With revPBE0, we obtain for BaP3 (P21/c) a theoretical smallest direct gap of 2.971 eV and a median energy of the optical transitions of 5.712 eV.

With mBJ, we obtain for calcium titanium oxide (CaTiO3) (P4/mbm) an onset of strong absorption (10 per μm) of 3.708 eV, a reflectance at 589 nm of 15.83 %, a refractive index at 589 nm of 2.321, an extinction coefficient at 589 nm of 0.000, a refractive index at 193 nm of 1.621 and an extinction coefficient at 193 nm of 1.097. Measurements on CaTiO3 (perovskite, Pnma) find a refractive index of 2.34 (at 589 nm).

With SevenNet-0+D3(BJ) (machine-learned potential), we obtain for SnAs2O7 (P63/m) a lowest optical phonon at the zone centre (negative if imaginary) of -43.48 cm⁻¹.

Calculations on sodium chlorostannate (Na2SnCl6) (Fm-3m) with WC (remark: doubtful) yield a hole mass (harmonic mean over directions) of 1.257 m_e.

With MS1, we obtain for NbZr4C4 (I4/m) a volume of 14.1 Å³ per atom.

With LAK, we obtain for HfScN (P-6m2) (at 5 GPa) a density of states within about 0.2 eV of the Fermi level of 0.336 states/eV per atom.

With PET-OMat-S (machine-learned potential), we obtain for Cr8Re (I4/mmm) (remark: without LO-TO splitting) a top optical phonon of 344 cm⁻¹.

Calculations on nitrosyl bromide (NOBr) (Pnma) with r2SCAN+D3(BJ) yield an energy of formation of -0.03 eV per atom.

Calculations on Ni2Ru3 (R-3m) (on the lattice of Co3Ni2) with DFT (PBEsol) yield a net moment of 0.05 μB per atom.

Calculations on PbMn3 (P63/mmc) (at 2 GPa) with SevenNet-l3i5 (machine-learned potential) yield a bulk modulus of 85 GPa.

Calculations on Hf3B2N (P-3m1) with optPBE-vdW yield a volume of 13.3 Å³ per atom.

With DFT (PBEsol), we obtain for Ga2K2IBr5 (P1) a bulk modulus of 13 GPa.

Calculations on PbTl2Se3 (C2/m) with PET-OMAD-S (machine-learned potential) (remark: without LO-TO splitting) yield a top optical phonon of 122 cm⁻¹.

Calculations on ZnCd6S2Se5 (R3m) with PET-OMat-S (machine-learned potential) yield a bulk modulus of 48 GPa.

With PET-OMat-S (machine-learned potential), we obtain for HfMnC (P-62m) (remark: without LO-TO splitting) a top optical phonon of 504 cm⁻¹.

Calculations on LaCaSe2 (P4/mmm) with PBEsol+SOC yield a bulk modulus of 65 GPa.

With Stillinger-Weber (force field), we obtain for Cd4Hg2S3Se3 (P3m1) (+1.6% biaxial strain in the (0001) plane, other dimensions held) an energy relative to the unstrained cell of 5.802 meV/atom and a mean in-plane stress, positive in tension of 2.149 GPa.

With MS1, we obtain for metacinnabar (mercuric sulfide) (+1.5% biaxial strain in the (001) plane, other dimensions held) an energy relative to the unstrained cell of 3.815 meV/atom and a mean in-plane stress, positive in tension of 1.635 GPa.

Calculations on C2H10BN (P21/c) (at 1.5 GPa) with AK13 yield a theoretical smallest direct gap of 9.698 eV.

With PET-MAD-S 1.6 (machine-learned potential), we obtain for Ni3Mg2Si Laves phase (-3% uniaxial strain along [0001], other dimensions held) an energy relative to the unstrained cell of 10.54 meV/atom and a uniaxial stress, positive in tension of -9.005 GPa.

Calculations on scandium dioxide (ScO2) (C2/m) with SevenNet-l3i5+D3(BJ) (machine-learned potential) yield a volume of 10.6 Å³ per atom.

Calculations on AlSn5Co6 (Cmmm) (+1.2% biaxial strain in the (010) plane) with r2SCAN meta-GGA yield a lattice constant a of 4.405 Å, a lattice constant b of 12.91 Å, a lattice constant c of 6.224 Å, a density of 9.139 g/cm³, a mean distance to the nearest neighbour of 2.616 Å and a shortest distance from Co to its first shell of neighbours of 2.591 Å.

With r2SCAN meta-GGA, we obtain for Zn2Au2Ba3P4 (P-3m1) (-2% biaxial strain in the (0001) plane) a strain normal to the (0001) plane of 1.637 %.

With RPA@r2SCAN, we obtain for KHCl2 (R-3m) an energy of formation of -1.35 eV per atom.